We ran r²SCAN+rVV10 on a (011) slab of YCdAsSe [C2/m, #12] and found that its specific surface energy is 0.73 J/m^2. We ran r²SCAN+rVV10 on the (10-2) surface of Ac2MgZrTe6 [P21/c] and found that its specific surface energy is 0.58 J/m^2. We ran DFT (r2SCAN) on a (10-12) slab of AlHf3N2 [P6_3/mmc, #194] and found that its specific surface energy is 2.04 J/m^2. We ran DFT (r2SCAN) on the (100) surface of ThCoGa [C2/m] (no spin) and found that its specific surface energy is 1.04 J/m^2. When the (101) surface of NaLiSnTe2 [Pnma] is calculated with r²SCAN+rVV10, the specific surface energy is 0.27 J/m^2. When the (02-21) surface of B13C2 [R-3m] is calculated with DFT (r2SCAN), the specific surface energy is 2.95 J/m^2. We ran DFT (r2SCAN) on a (110) slab of Ni4Zn2AlGe [I4/mmm, #139] (no spin) and found that its specific surface energy is 1.42 J/m^2. When a (10-11) slab of ScTa3N4 [P-3m1, #164] is calculated with DFT (r2SCAN), the specific surface energy is 2.22 J/m^2.